We ran r2SCAN+SOC on CaScPt2Al (I-4m2, no. 119) and found that its density of states within about 0.4 eV of the Fermi level is 0.500 states/eV per atom. We ran r2SCAN on a substitutional Hg impurity at the Ga site (next to 4 Co and 4 Fe) in FeCo3Ga4 (P4/mmm, no. 123) (1-in-16 replacement) and found that its density of states within about 0.4 eV of the Fermi level is 0.526 states/eV per atom, its spin polarisation near the Fermi level is -12.17 %, its net spin moment of the cell is 17.24 μB and its largest spin moment on one atom is 2.774 μB. When Ti5Nb (P2/m, no. 10) is calculated with PBEsol (remark: doubtful: it relaxed to a cell whose proportions differ from the given one's by over 8%), the density of states within about 0.4 eV of the Fermi level is 1.528 states/eV per atom. When a neutral H interstitial in Ca2Ir2GaSi (P4mm, no. 99) (periodic cell with 24 atoms) is calculated with LDA, the density of states within about 0.4 eV of the Fermi level is 0.363 states/eV per atom. When a neutral Sr-on-Ba antisite in Ba2SrAg6 (P-31m, no. 162) (periodic cell with 27 atoms) is calculated with TM, the density of states within about 0.4 eV of the Fermi level is 0.426 states/eV per atom. When a neutral Se-on-Pt antisite (site 2 of 2) in TiPt3Se8 (P-3m1, no. 164) (periodic cell with 36 atoms) is calculated with r2SCAN+D3(BJ), the density of states within about 0.4 eV of the Fermi level is 0.236 states/eV per atom. When Ca2Rh3PtSn4 (P-4m2, no. 115) is calculated with SCAN, the density of states within about 0.4 eV of the Fermi level is 0.531 states/eV per atom. We ran rVV10 on a substitutional W impurity at the Ti site in TiCuAl4 (I4/mmm, no. 139) (1-in-4 replacement) and found that its density of states within about 0.4 eV of the Fermi level is 0.604 states/eV per atom.